rev-vdW-DF2 predicts that an ordered monolayer of the thiol C12H26S (R-SH → RS* + H*, R = dodecyl, H* on a surface anion) on bare (1-102)-oriented α-Al2O3 substrate (areal density 4.11 nm⁻², 1-molecule supercell) (remark: this kind of calculation missed its lab check; such changes were mostly too negative) has a coating-induced vacuum level shift without band bending of 0.23 eV. r²SCAN+rVV10 on rev-vdW-DF2 geometries gives an ordered monolayer of the amine C18H39N (R-NH2 → RNH2*, R = octadecyl) on clean Pd(111) (areal density 3.81 nm⁻², 1-molecule supercell) (remark: this kind of calculation missed its lab check; r2SCAN+rVV10's magnetism here may be an artefact; such changes were mostly too negative) a ΔWF upon coating of -2.75 eV. BEEF-vdW on rev-vdW-DF2 geometries predicts that an ordered monolayer of the amine C12H27N (R-NH2 → RNH2*, R = dodecyl) on pristine Ta-terminated θ-TaN (0001) surface (areal density 4.48 nm⁻², 1-molecule supercell) (remark: this kind of calculation missed its lab check; such changes were mostly too negative) has a ΔWF upon coating of -2.81 eV. BEEF-vdW on rev-vdW-DF2 geometries predicts that an ordered monolayer of the carboxylic acid C12H24O2 (R-COOH → RCOO* + ½ H2, R = undecyl) on bare Au(111) (5.49 molecules per nm², 2 per cell) (remark: this kind of calculation missed its lab check; such changes were mostly too negative; without the herringbone reconstruction) has a ΔWF upon coating of -0.67 eV. BEEF-vdW on rev-vdW-DF2 geometries gives an ordered monolayer of the thiol C12H10S (R-SH → RS* + ½ H2, R = biphenyl-4-yl) on clean Ir(111) (areal density 3.93 nm⁻², 2-molecule supercell) (remark: this kind of calculation missed its lab check; such changes were mostly too negative) a ΔWF upon coating of -1.82 eV. r²SCAN+rVV10 on rev-vdW-DF2 geometries predicts that an ordered monolayer of the carboxylic acid C7H6O2 (R-COOH → RCOO* + ½ H2, R = phenyl) on bare TiC(100) (3.06 molecules per nm², 2 per cell) (remark: this kind of calculation missed its lab check; such changes were mostly too negative) has a ΔWF upon coating of -0.73 eV. r²SCAN+rVV10 on rev-vdW-DF2 geometries gives an ordered monolayer of the thiol C6H5F9S (R-SH → RS* + H*, R = 1H,1H,2H,2H-perfluorohexyl, H* on a surface anion) on HfO2(001) (monoclinic, clean surface) (areal density 1.9 nm⁻², 1-molecule supercell) (remark: this kind of calculation missed its lab check; such changes were mostly too negative; the surface may rebuild to a lower form; includes a rearrangement of the surface) a coating-induced vacuum level shift without band bending of -0.13 eV. r²SCAN+rVV10 on rev-vdW-DF2 geometries gives an ordered monolayer of the carboxylic acid C9H18O2 (R-COOH → RCOO* + H*, R = octyl, H* on a surface anion) on pristine (101) face of TiO2 in the anatase structure (areal density 3.45 nm⁻², 2-molecule supercell) (remark: this kind of calculation missed its lab check; such changes were mostly too negative) a coating-induced vacuum level shift without band bending of -1.22 eV. optB88-vdW on rev-vdW-DF2 geometries predicts that an ordered monolayer of the thiol C11H24S (R-SH → RS* + ½ H2, R = undecyl) on clean Ni(111) (areal density 4.81 nm⁻², 1-molecule supercell) (remark: this kind of calculation missed its lab check; such changes were mostly too negative; noisy by about 0.05 eV) has a ΔWF upon coating of -1.75 eV. rev-vdW-DF2 predicts that an ordered monolayer of the phosphonic acid C12H27O3P (R-PO(OH)2 → RPO3H* + H*, R = dodecyl, H* on a surface anion) on clean (100) facet of MgO (areal density 3.79 nm⁻², 1-molecule supercell) (remark: this kind of calculation missed its lab check; such changes were mostly too negative) has a coating-induced vacuum level shift without band bending of 0.97 eV. r²SCAN+rVV10 on rev-vdW-DF2 geometries gives an ordered monolayer of the alcohol C12H26O (R-OH → RO* + ½ H2, R = dodecyl) on bare Ta(110) (4.35 molecules per nm², 1 per cell) (remark: this kind of calculation missed its lab check; such changes were mostly too negative) a ΔWF upon coating of -2.46 eV. optB88-vdW on rev-vdW-DF2 geometries predicts that an ordered monolayer of the carboxylic acid C3H6O2 (R-COOH → RCOO* + H*, R = ethyl, H* on a surface anion) on clean (10-10) facet of AlN (areal density 4.32 nm⁻², 2-molecule supercell) (remark: this kind of calculation missed its lab check; such changes were mostly too negative) has a coating-induced vacuum level shift without band bending of -0.89 eV. optB88-vdW on rev-vdW-DF2 geometries predicts that an ordered monolayer of the thiol C6H5F9S (R-SH → RS* + ½ H2, R = 1H,1H,2H,2H-perfluorohexyl) on clean Al(111) (areal density 2.42 nm⁻², 1-molecule supercell) (remark: this kind of calculation missed its lab check; such changes were mostly too negative; noisy by about 0.05 eV; a thicker slab binds a little more weakly) has a ΔWF upon coating of -0.54 eV. r²SCAN+rVV10 on rev-vdW-DF2 geometries predicts that an ordered monolayer of the carboxylic acid C7HF5O2 (R-COOH → RCOO* + H*, R = pentafluorophenyl, H* on a surface anion) on uncovered (110) surface of SnO2 with the rutile structure (areal density 2.33 nm⁻², 1-molecule supercell) (remark: this kind of calculation missed its lab check; sensitive to the slab's thickness; such changes were mostly too negative) has a coating-induced vacuum level shift without band bending of -1.38 eV. BEEF-vdW on rev-vdW-DF2 geometries predicts that an ordered monolayer of the aminosilane C8H21NSi (O-H* + R-SiMe2(NMe2) → O-SiMe2R* + HNMe2, R = butyl) on α-quartz SiO2(10-10) with 7.6 vicinal silanols per nm² (2.55 molecules per nm², 2 per cell) (remark: this kind of calculation missed its lab check; such changes were mostly too negative) has a coating-induced vacuum level shift without band bending of -1.09 eV. optB88-vdW on rev-vdW-DF2 geometries gives an ordered monolayer of the carboxylic acid C13H26O2 (R-COOH → RCOO* + ½ H2, R = dodecyl) on bare RuAl(110) (5.32 molecules per nm², 2 per cell) (remark: this kind of calculation missed its lab check; r2SCAN+rVV10's magnetism here may be an artefact; such changes were mostly too negative; noisy by about 0.05 eV) a ΔWF upon coating of -1.38 eV. r²SCAN+rVV10 on rev-vdW-DF2 geometries predicts that an ordered monolayer of the carboxylic acid C12H22O2 (R-COOH → RCOO* + ½ H2, R = undec-10-enyl) on clean W(110) (areal density 4.04 nm⁻², 2-molecule supercell) (remark: this kind of calculation missed its lab check; such changes were mostly too negative; a carboxylate has bent over, and binds through its carbon too) has a ΔWF upon coating of -1.42 eV. r²SCAN+rVV10 on rev-vdW-DF2 geometries gives an ordered monolayer of the phosphonic acid C6H7O3P (R-PO(OH)2 → RPO3H* + H*, R = phenyl, H* on a surface anion) on bare hexagonal La2O3(0001) (4.99 molecules per nm², 2 per cell) (remark: this kind of calculation missed its lab check; such changes were mostly too negative; protons moved, so the layer isn't quite the equation's product; includes a rearrangement of the surface) a coating-induced vacuum level shift without band bending of -0.30 eV. rev-vdW-DF2 predicts that an ordered monolayer of the thiol C2H6S (R-SH → RS* + ½ H2, R = ethyl) on bare Rh(111) (5.36 molecules per nm², 1 per cell) (remark: this kind of calculation missed its lab check; such changes were mostly too negative) has a ΔWF upon coating of -1.87 eV. rev-vdW-DF2 predicts that an ordered monolayer of the phosphonic acid C12H27O3P (R-PO(OH)2 → RPO3H* + ½ H2, R = dodecyl) on bare Cu(110) (3.72 molecules per nm², 1 per cell) (remark: this kind of calculation missed its lab check; such changes were mostly too negative; a thicker slab binds a little more weakly) has a ΔWF upon coating of -0.69 eV. rev-vdW-DF2 predicts that an ordered monolayer of the silanetriol C6H8O3Si (O-H* + R-Si(OH)3 → O-Si(OH)2R* + H2O, R = phenyl) on 4H-SiC(0001) with one OH on every top-layer Si atom (areal density 4.07 nm⁻², 2-molecule supercell) (remark: this kind of calculation missed its lab check; on the hexagonally stacked one of this polytype's two terraces; such changes were mostly too negative; the silanes aren't cross-linked; the uncoated slab has two close forms, which differ in work function) has a coating-induced vacuum level shift without band bending of -0.09 eV. BEEF-vdW on rev-vdW-DF2 geometries gives an ordered monolayer of the phosphonic acid C11H25O4P (R-PO(OH)2 → RPO3H* + H*, R = 11-hydroxyundecyl, H* on a surface anion) on uncoated wurtzite-phase ZnO (10-10) (areal density 3.98 nm⁻², 2-molecule supercell) (remark: this kind of calculation missed its lab check; such changes were mostly too negative; a proton has passed between the heads, so the equation gives their average form) a coating-induced vacuum level shift without band bending of 0.91 eV. BEEF-vdW on rev-vdW-DF2 geometries predicts that an ordered monolayer of the carboxylic acid C8H8O2 (R-COOH → RCOO* + H*, R = benzyl, H* on a surface anion) on bare GaN(10-10) (4.06 molecules per nm², 2 per cell) (remark: this kind of calculation missed its lab check; such changes were mostly too negative) has a coating-induced vacuum level shift without band bending of -0.67 eV. rev-vdW-DF2 gives an ordered monolayer of the thiol C8H18S (R-SH → RS* + ½ H2, R = octyl) on clean (100) facet of ZrN (areal density 4.77 nm⁻², 1-molecule supercell) (remark: this kind of calculation missed its lab check; such changes were mostly too negative) a ΔWF upon coating of 0.88 eV. optB88-vdW on rev-vdW-DF2 geometries gives an ordered monolayer of the carboxylic acid C7H5F9O2 (R-COOH → RCOO* + ½ H2, R = 1H,1H,2H,2H-perfluorohexyl) on clean Ag(111) (areal density 3.47 nm⁻², 1-molecule supercell) (remark: this kind of calculation missed its lab check; such changes were mostly too negative; noisy by about 0.05 eV) a ΔWF upon coating of 1.45 eV. optB88-vdW on rev-vdW-DF2 geometries predicts that an ordered monolayer of the carboxylic acid C19H38O2 (R-COOH → RCOO* + H*, R = octadecyl, H* on a surface anion) on ZrO2(001) (monoclinic, clean surface) (areal density 3.73 nm⁻², 1-molecule supercell) (remark: this kind of calculation missed its lab check; such changes were mostly too negative; the surface may rebuild to a lower form; includes a rearrangement of the surface) has a coating-induced vacuum level shift without band bending of -1.53 eV. r²SCAN+rVV10 on rev-vdW-DF2 geometries gives an ordered monolayer of the phosphonic acid C6H6F9O3P (R-PO(OH)2 → RPO3H* + ½ H2, R = 1H,1H,2H,2H-perfluorohexyl) on clean Co(0001) (areal density 3.17 nm⁻², 1-molecule supercell) (remark: this kind of calculation missed its lab check; such changes were mostly too negative) a ΔWF upon coating of -0.28 eV. BEEF-vdW on rev-vdW-DF2 geometries predicts that an ordered monolayer of the alkyne C10H18 (C-H* + R-C≡CH → C-CH=CHR*, R = octyl) on fully H-terminated diamond (111), i.e. one H atop each top-layer C (areal density 3.65 nm⁻², 1-molecule supercell) (remark: this kind of calculation missed its lab check; such changes were mostly too negative) has a coating-induced vacuum level shift without band bending of -0.42 eV. BEEF-vdW on rev-vdW-DF2 geometries predicts that an ordered monolayer of the amine C6H7N (R-NH2 → RNH2*, R = phenyl) on bare Ti(0001) (3.85 molecules per nm², 2 per cell) (remark: this kind of calculation missed its lab check; r2SCAN+rVV10's magnetism here may be an artefact; such changes were mostly too negative; not every molecule is bonded to the surface; a ring has leant over, and binds through its carbons; without spin, though the layer may be magnetic) has a ΔWF upon coating of -1.21 eV. BEEF-vdW on rev-vdW-DF2 geometries predicts that an ordered monolayer of the carboxylic acid C13H26O2 (R-COOH → RCOO* + H*, R = dodecyl, H* on a surface anion) on bare tetragonal SrTiO3(001), TiO2-ended (4.95 molecules per nm², 3 per cell) (remark: this kind of calculation missed its lab check; such changes were mostly too negative) has a coating-induced vacuum level shift without band bending of -0.75 eV. optB88-vdW on rev-vdW-DF2 geometries gives an ordered monolayer of the sulfonic acid C6H6O3S (R-SO3H → RSO3* + ½ H2, R = phenyl) on clean Mo(110) (areal density 4.09 nm⁻², 2-molecule supercell) (remark: this kind of calculation missed its lab check; such changes were mostly too negative; noisy by about 0.05 eV) a ΔWF upon coating of -2.77 eV.